First-principles data

Calculations on Pt2GaBi (P21/m) with r2SCAN yield a dNN(Pt–Ga) of 2.55 Å and a dNN(Pt–Bi) of 2.86 Å.

With r²SCAN+rVV10, we obtain for KHC2O4 (P21/c) an occupation n_2p per O atom of 4.7 and a band center ε_2p − E_VBM of occupied O states of -3.39 eV.

With r2SCAN, we obtain for LaY2Sn (P4/mmm) a formation energy from the elements of -0.5 eV/atom.

Calculations on InO₆TaTi (P3̄1c, trigonal) with r2SCAN yield a compression modulus of 185 GPa.

Calculations on BeLaNPd (P4/nmm, tetragonal) with r2SCAN yield a CIELAB lightness L* of 66, an a* (CIELAB colour) of 0.00, a b* value of -2 and a CIELAB chroma of 2.

Calculations on Y2Rh5Al2Sn (P4/mbm) with r2SCAN yield an yttrium electric field gradient (Vzz) of -5.99 ×10²¹ V/m², an yttrium electric field gradient (EFG) asymmetry parameter of 0.42, an aluminum electric field gradient (Vzz) of -1.53 ×10²¹ V/m², an aluminum electric field gradient (EFG) asymmetry parameter of 0.06, a magnitude of the Al quadrupole coupling constant of 5.43 MHz and a highest Al NQR frequency of 1.63 MHz.

With r2SCAN, we obtain for InIrSm (P6̄2m, hexagonal) an absorptive part of the interband relative permittivity at 0.5 eV of 72, an absorptive part of the interband relative permittivity at 0.75 eV of 64, an absorptive part of the interband relative permittivity at 1 eV of 38, an absorptive part of the interband relative permittivity at 1.25 eV of 26, an absorptive part of the interband relative permittivity at 1.5 eV of 23 and an absorptive part of the interband relative permittivity at 2 eV of 15.

With r2SCAN, we obtain for GeLi₄ (P2₁3, cubic) an atomic volume of 16 A^3/atom.